DFT results

Compound & Symmetry & Case & Functional & Remark & Result \\
\hline
Pt2CuIn & P4/mmm & -1% uniaxial strain along [100] & DFT-PBE & doubtful & mean Fermi velocity 5.769 10⁵ m/s \\
titanium aluminide (TiAl) & P4/nmm & -1.5% strain along [100], no Poisson relaxation & rSCAN & doubtful & mean Fermi velocity 2.678 10⁵ m/s \\
zinc germanium nitride (ZnGeN$_{2}$) & P-6m2 & - & DFT (LDA) & - & mean Fermi velocity 3.462 10⁵ m/s \\
InGaNSb & P3m1 & under biaxial strain of -0.5% in the (0001) plane & DFT-PBEsol & doubtful & mean Fermi velocity 4.527 10⁵ m/s \\
alpha′-Ag$_{3}$In & Pm-3m & - & DFT (LDA) & - & mean Fermi velocity 12.54 10⁵ m/s \\
FeCoPtNi & Pmmm & -2% [010] uniaxial strain & DFT-PBEsol & doubtful & mean Fermi velocity 3.388 10⁵ m/s \\
tantalum carbide (TaC) & P6$_{3}$/mmc & - & DFT-PBE & doubtful & mean Fermi velocity 6.031 10⁵ m/s \\
ordered Hf$_{0.5}$Ti$_{0.5}$N & P-6m2 & - & AM05 & doubtful & mean Fermi velocity 4.655 10⁵ m/s \\
Pb$_{3}$Sn & P-4m2 & - & DFT-r2SCAN & doubtful & mean Fermi velocity 7.053 10⁵ m/s \\
fcc copper & - & under biaxial strain of +1% in the (001) plane & DFT-PBEsol & - & mean Fermi velocity 10.84 10⁵ m/s; energy relative to the unstrained cell 0.307 meV/atom \\
NiCu & Pm-3m & - & DFT (LDA) & - & mean Fermi velocity 2.116 10⁵ m/s; largest spin moment on one atom 0.000 μB \\
SrCuOS & Pmmm & on the lattice of CaCuOS & DFT-PBE & - & mean Fermi velocity 5.660 10⁵ m/s \\
PdPtPI & P3m1 & on the lattice of PdPtAsI & DFT-PBE & doubtful & mean Fermi velocity 3.448 10⁵ m/s \\
LiRhPtBi & F-43m & at 9 GPa & DFT-PBEsol & - & mean Fermi velocity 3.100 10⁵ m/s \\
AgAl$_{3}$ & P4/mmm & under biaxial strain of -1% in the (001) plane & DFT (LDA) & doubtful & mean Fermi velocity 9.819 10⁵ m/s \\
AuSn$_{3}$ & I4/mmm & - & PW91 & doubtful & mean Fermi velocity 10.24 10⁵ m/s \\
As & Pm-3m & - & DFT-r2SCAN & doubtful & mean Fermi velocity 16.43 10⁵ m/s \\
AuIn & P-3m1 & - & DFT-r2SCAN & doubtful & mean Fermi velocity 9.099 10⁵ m/s \\
Zr2PtCu & P4/mmm & - & r2SCAN+SOC & doubtful & mean Fermi velocity 3.225 10⁵ m/s \\
ZrN & P63/mmc & +0.75% uniaxial strain along [11-20] & AM05 & doubtful & mean Fermi velocity 4.786 10⁵ m/s \\
MnRh & Pm-3m & - & DFT-PBE & doubtful & mean Fermi velocity 3.701 10⁵ m/s \\
hcp iridium & - & under biaxial strain of -1% in the (0001) plane & DFT-r2SCAN & doubtful & mean Fermi velocity 5.651 10⁵ m/s \\
CaAl2 & I4/mmm & on the lattice of CaCd2 & DFT-PBEsol & - & mean Fermi velocity 8.429 10⁵ m/s \\
CuAlO2 & R3m & - & DFT-PBE & - & mean Fermi velocity 1.238 10⁵ m/s \\